{"formula": "Ca₂Pt₃In", "sg": "R3̄m, rhombohedral", "xc": "DFT (r2SCAN)", "permittivity at 633 nm (ε1)": -9.3, "permittivity at 633 nm (ε2)": 16}
{"formula": "MgHf₃Co₄", "sg": "R3̄m, rhombohedral", "xc": "DFT (r2SCAN)", "permittivity at 633 nm (ε1)": 9.4, "permittivity at 633 nm (ε2)": 19}
{"formula": "Ta₃V₈Al", "sg": "R3m, rhombohedral", "xc": "DFT (r2SCAN)", "permittivity at 633 nm (ε1)": 3.3, "permittivity at 633 nm (ε2)": 31}
{"formula": "Pr2Ni2In", "sg": "P4/mbm", "xc": "DFT (r2SCAN)", "permittivity at 633 nm (ε1)": -1.8, "permittivity at 633 nm (ε2)": 20}
{"formula": "NdNiGa₄", "sg": "Cmcm, orthorhombic", "xc": "DFT (r2SCAN)", "permittivity at 633 nm (ε1)": -3.7, "permittivity at 633 nm (ε2)": 27}
{"formula": "V4SiC3", "sg": "P63/mmc", "xc": "DFT (r2SCAN)", "permittivity at 633 nm (ε1)": 1.6, "permittivity at 633 nm (ε2)": 17}
{"formula": "Ta₅Nb₄Pd₂", "sg": "C2/m, monoclinic", "xc": "DFT (r2SCAN)", "permittivity at 633 nm (ε1)": -8.7, "permittivity at 633 nm (ε2)": 26}
{"formula": "LaPd₂Au₃", "sg": "P6/mmm, hexagonal", "xc": "DFT (r2SCAN)", "permittivity at 633 nm (ε1)": -2.4, "permittivity at 633 nm (ε2)": 18}
{"formula": "W (wolfram)", "sg": "Pm3̄n, cubic", "xc": "DFT (r2SCAN)", "permittivity at 633 nm (ε1)": -3.4, "permittivity at 633 nm (ε2)": 35}
{"formula": "Au₂Be", "sg": "I4/mmm, tetragonal", "xc": "DFT (r2SCAN)", "permittivity at 633 nm (ε1)": -19, "permittivity at 633 nm (ε2)": 5.0}
{"formula": "CaW2B6", "sg": "Immm", "xc": "DFT (r2SCAN)", "permittivity at 633 nm (ε1)": 1.6, "permittivity at 633 nm (ε2)": 15}
{"formula": "PdSnTe3", "sg": "P21/m", "xc": "r2SCAN+rVV10", "permittivity at 633 nm (ε1)": -1.8, "permittivity at 633 nm (ε2)": 26}